DFT results

CsReCl6 (R-3m), at 2 GPa by PBEsol+SOC → density of states N(E) averaged over approximately EF ± 0.2 eV 0.546 states/eV per atom, maximum local spin moment 1.352 μ_B, highest atom-resolved orbital moment mL in absolute value 0.225 μ_B
Mn2CuSi (F-43m) by PBEsol (remark: doubtful) → formation energy from the elements -0.11 eV per atom
Ga5IrNb (#123) by PET-OMat-S (machine-learned potential) → formation energy from the elements -0.26 eV per atom
ZnCu2GeS4 (#40), (100)-plane biaxial strain: -1.5% by PBEsol → density of states N(E) averaged over approximately EF ± 0.4 eV 0.319 states/eV per atom, strain energy 2.517 meV/atom, half-trace of the in-plane stress tensor (compression negative) -1.352 GPa
Ru2PtTiSi4 (#6), same cell size and shape as TiPtNi2Si4 by LAK → calculated bandgap 0.00 eV
WPbCu6Se8 (#216) by PET-OMAD-S (machine-learned potential) → compression modulus 51 GPa
CuCo3Zr8 (#21), (010)-plane biaxial strain: +0.5% by MACE-MPA-0 (machine-learned potential) → V/N 18.7 Å^3/atom
anti-ReO3 Cu3N, (110)-plane biaxial strain: +1.6% by r²SCAN → strain energy 3.636 meV/atom, half-trace of the in-plane stress tensor (compression negative) 2.642 GPa
ordered Sn0.5Ge0.125Si0.375 (#38) by HSE06 → calculated minimum direct energy gap 0.548 eV
InCdRbI4Br2 (#5), (001)-plane biaxial strain: -0.75% by GLLB-SC → calculated bandgap 3.62 eV
HgCoF2 (#166), up-up-down-down magnetic structure by r²SCAN → total magnetic moment per atom 0.00 μB per atom
ZnBeSiGeAs4 (#1) by SevenNet-0+D3(BJ) (machine-learned potential) → isotropic aggregate VS 1.920 km s⁻¹, Debye temperature derived from elastic moduli 236.2 K
AlMoNb2 (#221) by MS1 → formation energy from the elements -0.15 eV per atom
Al3ScS4F4 (#156) by rVV10 → Hill shear modulus 13.53 GPa, VRH Young's modulus 35.57 GPa, C11 75.87 GPa, C12 35.02 GPa, C13 24.48 GPa
AlB6N7 (#146) by PET-OMat-S (machine-learned potential) → formation energy from the elements -1.20 eV per atom
In5AlN4As2 (P3m1) by PET-OMAD-S (machine-learned potential) → Hill shear modulus 20.50 GPa, VRH Young's modulus 57.27 GPa, C11 115.3 GPa, C12 79.96 GPa, C13 68.82 GPa, C33 174.4 GPa